DFT results

HfNbCu2Si4 (P4mm)
functional: DFT (PBEsol)
electronic DOS in a window of about ±0.2 eV centered on the Fermi energy: 0.195 states/eV per atom
shear modulus (VRH average): 109.1 GPa
polycrystalline Young's modulus (Hill): 267.2 GPa
C11: 284.1 GPa
C12: 118.5 GPa
C13: 104.7 GPa

Pd3Au (I4/mmm)
functional: optB88-vdW
electronic DOS in a window of about ±0.2 eV centered on the Fermi energy: 1.659 states/eV per atom
Fermi velocity averaged over the Fermi surface: 2.313 10⁵ m/s

Ba-Cu-In compound BaCu2In (R-3m), keeping the BaPt2In lattice
functional: optB88-vdW
electronic DOS in a window of about ±0.2 eV centered on the Fermi energy: 0.624 states/eV per atom
Fermi velocity averaged over the Fermi surface: 4.831 10⁵ m/s

TaMoCSe2 (P3m1)
functional: r²SCAN+rVV10
electronic DOS in a window of about ±0.2 eV centered on the Fermi energy: 0.404 states/eV per atom

B2 NiMn (Pm-3m)
functional: DFT (PBEsol)
electronic DOS in a window of about ±0.2 eV centered on the Fermi energy: 0.790 states/eV per atom
Fermi velocity averaged over the Fermi surface: 3.231 10⁵ m/s
DOS spin polarization near E_F: -64.66 %
largest on-site spin moment: 3.422 Bohr magnetons

tantalum tungsten molybdenum nitride (TaWMo2N4) (P-3m1)
functional: r²SCAN+SOC
electronic DOS in a window of about ±0.2 eV centered on the Fermi energy: 0.325 states/eV per atom

inverse Heusler Mn2FeAl (F-43m)
functional: HSE12
electronic DOS in a window of about ±0.2 eV centered on the Fermi energy: 0.303 states/eV per atom
DOS spin polarization near E_F: -35.25 %
largest on-site spin moment: 4.398 Bohr magnetons

BaCu2BP (I4mm), keeping the BaIr2BP lattice
functional: r²SCAN+D3(BJ)-ATM
electronic DOS in a window of about ±0.2 eV centered on the Fermi energy: 0.437 states/eV per atom

Hf-Pt-Zn-Hg compound Hf2Pt2ZnHg (C2/m), biaxial ε_∥ = +0.8%, (001) plane
functional: optB86b-vdW
electronic DOS in a window of about ±0.2 eV centered on the Fermi energy: 0.406 states/eV per atom

yttrium disilicide (P6/mmm)
functional: DFT (r2SCAN)
electronic DOS in a window of about ±0.2 eV centered on the Fermi energy: 0.575 states/eV per atom
Fermi velocity averaged over the Fermi surface: 7.239 10⁵ m/s

copper germanide (Cu7Ge) (Fm-3m), under +0.75% shear between [110] and [001]
functional: hybrid DFT (HSE06)
electronic DOS in a window of about ±0.2 eV centered on the Fermi energy: 0.235 states/eV per atom
E(ε) − E(0): 0.173 meV per atom
shearing stress: 0.589 GPa

BaPdGe3 (I4mm), -3% uniaxial strain along [110]
functional: DFT-LDA
electronic DOS in a window of about ±0.2 eV centered on the Fermi energy: 0.352 states/eV per atom
E(ε) − E(0): 6.224 meV per atom
uniaxial normal stress (compression negative): -3.279 GPa

ZrPt2S2Te4 (P3m1), ε_biax = +2.25% in the (0001) plane, all other strains zero
functional: r²SCAN+rVV10+SOC
electronic DOS in a window of about ±0.2 eV centered on the Fermi energy: 0.439 states/eV per atom
E(ε) − E(0): 12.06 meV per atom
mean in-plane stress σ_∥ (positive = tensile): 3.343 GPa

B19 TiPd (Pmma), -1.2% biaxial strain in the (100) plane
functional: DFT-LDA
electronic DOS in a window of about ±0.2 eV centered on the Fermi energy: 1.133 states/eV per atom
Fermi velocity averaged over the Fermi surface: 3.178 10⁵ m/s
E(ε) − E(0): 3.605 meV per atom
mean in-plane stress σ_∥ (positive = tensile): -3.296 GPa

tungsten vanadium carbide (WV3C4) (Pmm2), keeping the WMo3C4 lattice
functional: r²SCAN+SOC
electronic DOS in a window of about ±0.2 eV centered on the Fermi energy: 0.935 states/eV per atom

niobium molybdenum nitride (NbMoN) (P4/nmm)
functional: r²SCAN+rVV10
electronic DOS in a window of about ±0.2 eV centered on the Fermi energy: 0.291 states/eV per atom

RhNi2Co3 (P4/mmm)
functional: OFR2
electronic DOS in a window of about ±0.2 eV centered on the Fermi energy: 1.174 states/eV per atom
DOS spin polarization near E_F: -61.32 %
largest on-site spin moment: 1.811 Bohr magnetons

Mo3Ru4Al (Cmmm)
functional: hybrid DFT (HSE06)
electronic DOS in a window of about ±0.2 eV centered on the Fermi energy: 0.440 states/eV per atom

Ta-Ir-Cu compound TaIr2Cu (I4/mmm), biaxial ε_∥ = +0.8%, (001) plane
functional: r²SCAN+SOC
electronic DOS in a window of about ±0.2 eV centered on the Fermi energy: 0.497 states/eV per atom
Fermi velocity averaged over the Fermi surface: 5.091 10⁵ m/s
E(ε) − E(0): 1.217 meV per atom
mean in-plane stress σ_∥ (positive = tensile): 1.702 GPa

SrIrFeB2 (I-4m2)
functional: HISS
electronic DOS in a window of about ±0.2 eV centered on the Fermi energy: 0.247 states/eV per atom
DOS spin polarization near E_F: 84.99 %
largest on-site spin moment: 2.662 Bohr magnetons

Ta-Nb compound Ta3Nb4 (I4/mmm), biaxial ε_∥ = -0.8%, (001) plane
functional: HISS+SOC
electronic DOS in a window of about ±0.2 eV centered on the Fermi energy: 1.115 states/eV per atom
E(ε) − E(0): 1.814 meV per atom
mean in-plane stress σ_∥ (positive = tensile): -1.911 GPa

hafnium titanium indium carbide (HfTi2InC) (P4/mmm)
functional: WC
electronic DOS in a window of about ±0.2 eV centered on the Fermi energy: 0.744 states/eV per atom

Sn5GeSi3C (Cm)
functional: DFT (PBEsol)
electronic DOS in a window of about ±0.2 eV centered on the Fermi energy: 0.068 states/eV per atom

Mg-Cu compound MgCu5 (P-62m)
functional: WC
electronic DOS in a window of about ±0.2 eV centered on the Fermi energy: 0.301 states/eV per atom